| Compound | Space group | Case | Theory | Remark | Result |
|---|---|---|---|---|---|
| rhombohedral Mn4Co3 | R-3, no. 148 | neutral antisite manganese on the cobalt sublattice, 28-atom simulation cell | r²SCAN | - | electronic density of states near the Fermi level (within about 0.4 eV) 0.801 states/eV per atom; spin polarization P close to the Fermi level 49.13 %; net spin magnetic moment per cell 68.91 Bohr magnetons; maximum local spin moment 3.647 Bohr magnetons |
| tetragonal Ba2IrAgC | P4/mmm, no. 123 | neutral iridium vacancy, 30-atom simulation cell | LDA | - | electronic density of states near the Fermi level (within about 0.4 eV) 0.511 states/eV per atom |
| orthorhombic Ca2LaIr | Pnma, no. 62 | - | SCAN+rVV10 | - | electronic density of states near the Fermi level (within about 0.4 eV) 0.767 states/eV per atom |
| tetragonal Ti3Pd5 | P4/mmm, no. 123 | - | HISS | - | electronic density of states near the Fermi level (within about 0.4 eV) 0.447 states/eV per atom |
| orthorhombic Ba2CuZn3Sn4 | C222, no. 21 | aluminum at the tin position (site 1 of 3), 1 in every 12 substituted | r2SCAN+SOC | doubtful | electronic density of states near the Fermi level (within about 0.4 eV) 0.312 states/eV per atom |
| orthorhombic HfCu3 | Pmmn, no. 59 | - | SOGGA | - | electronic density of states near the Fermi level (within about 0.4 eV) 0.462 states/eV per atom |
| monoclinic MoAl4 | Cm, no. 8 | - | r²SCAN | - | electronic density of states near the Fermi level (within about 0.4 eV) 0.338 states/eV per atom |
| tetragonal MgSc2Hf | P4/mmm, no. 123 | neutral antisite hafnium on the magnesium sublattice, 48-atom simulation cell | optB88-vdW | - | electronic density of states near the Fermi level (within about 0.4 eV) 1.165 states/eV per atom |
| tetragonal CaAuCuGe2 | I-4m2, no. 119 | neutral gold vacancy, 25-atom simulation cell | LDA | - | electronic density of states near the Fermi level (within about 0.4 eV) 0.383 states/eV per atom |
| orthorhombic Mg5Zn2In | Fmmm, no. 69 | neutral antisite zinc on the indium sublattice, 32-atom simulation cell | HSE06 | - | electronic density of states near the Fermi level (within about 0.4 eV) 0.331 states/eV per atom |
| monoclinic Ba4In2O | P21/m, no. 11 | boron at the oxygen position, 1 in every 4 substituted | r²SCAN | - | electronic density of states near the Fermi level (within about 0.4 eV) 0.732 states/eV per atom |
| cubic TiCu3 | Fm-3m, no. 225 | - | r2SCAN-L | - | electronic density of states near the Fermi level (within about 0.4 eV) 0.701 states/eV per atom |
| tetragonal CaCuAs | I41md, no. 109 | neutral antisite copper on the arsenic sublattice, 30-atom simulation cell | HSE03 | - | electronic density of states near the Fermi level (within about 0.4 eV) 0.269 states/eV per atom |
| D022 niobium trialuminide | - | beryllium at the aluminum position (site 1 of 2), 6.67% Be-doped | r2SCAN-L | - | electronic density of states near the Fermi level (within about 0.4 eV) 0.239 states/eV per atom |
| Ca2LaAlN | Cmmm | - | r²SCAN | - | electronic density of states near the Fermi level (within about 0.4 eV) 0.743 states/eV per atom |
| Pd2In3 | P-3m1 | - | r2SCAN+SOC | - | electronic density of states near the Fermi level (within about 0.4 eV) 0.270 states/eV per atom |
| cubic Ti2NbIn | Fm-3m, no. 225 | - | PBEsol | - | electronic density of states near the Fermi level (within about 0.4 eV) 0.964 states/eV per atom |
| monoclinic Rh3IrGe4 | Pm, no. 6 | neutral antisite germanium on the iridium sublattice, 32-atom simulation cell | r²SCAN | - | electronic density of states near the Fermi level (within about 0.4 eV) 0.290 states/eV per atom |
| trigonal La3Rh2In3 | P31m, no. 157 | cadmium at the indium position, 1 in every 9 substituted | r²SCAN | - | electronic density of states near the Fermi level (within about 0.4 eV) 0.695 states/eV per atom |
| tetragonal Ba3LaAg4 | P4/mmm, no. 123 | neutral antisite barium on the lanthanum sublattice, 32-atom simulation cell | HSE06 | - | electronic density of states near the Fermi level (within about 0.4 eV) 0.735 states/eV per atom |
| orthorhombic RbVSe2 | Fddd, no. 70 | - | PBEsol | - | electronic density of states near the Fermi level (within about 0.4 eV) 0.584 states/eV per atom; spin polarization P close to the Fermi level -10.48 %; maximum local spin moment 0.420 Bohr magnetons |
| Ni2Ge | P63/mmc | - | optB88-vdW | - | electronic density of states near the Fermi level (within about 0.4 eV) 0.569 states/eV per atom |
| orthorhombic ordered In0.5Ga0.5Sb | C222, no. 21 | neutral gallium vacancy (site 1 of 2), 36-atom simulation cell | r²SCAN | - | electronic density of states near the Fermi level (within about 0.4 eV) 0.401 states/eV per atom |
| monoclinic TiPt7 | C2/m, no. 12 | - | SOGGA11 | - | electronic density of states near the Fermi level (within about 0.4 eV) 0.823 states/eV per atom |
| Zr4InN2 | Cmcm | neutral N vacancy, 28-atom cell | PBEsol | doubtful: it relaxed to a cell whose proportions differ from the given one's by over 8% | electronic density of states near the Fermi level (within about 0.4 eV) 0.487 states/eV per atom |
| La6PtZn5 | C2/m | neutral Pt-on-Zn antisite (next to 8 La), 36-atom cell | r²SCAN | - | electronic density of states near the Fermi level (within about 0.4 eV) 0.753 states/eV per atom |
| tetragonal HfZrBi | I4mm, no. 107 | neutral bismuth vacancy, 27-atom simulation cell | r2SCAN+SOC | - | electronic density of states near the Fermi level (within about 0.4 eV) 0.808 states/eV per atom |
| tetragonal Ca2IrPt3Si4 | P-4m2, no. 115 | - | r²SCAN | - | electronic density of states near the Fermi level (within about 0.4 eV) 0.335 states/eV per atom |
| orthorhombic Pt13Ni3 | Amm2, no. 38 | - | r²SCAN | - | electronic density of states near the Fermi level (within about 0.4 eV) 1.151 states/eV per atom; spin polarization P close to the Fermi level -30.55 %; maximum local spin moment 1.078 Bohr magnetons |
| Ba2Mg3AlGe4 | P-4m2 | As substituting for Ge (site 1 of 3), 25% As | sX-LDA | - | electronic density of states near the Fermi level (within about 0.4 eV) 0.206 states/eV per atom |
| Chevrel-phase SrMo6S8 | - | bromine at the sulfur position (3-fold site), 1 in every 16 substituted | HSE06 | - | electronic density of states near the Fermi level (within about 0.4 eV) 0.341 states/eV per atom |
| orthorhombic BaZn5 | Cmcm, no. 63 | - | r²SCAN | - | electronic density of states near the Fermi level (within about 0.4 eV) 0.377 states/eV per atom |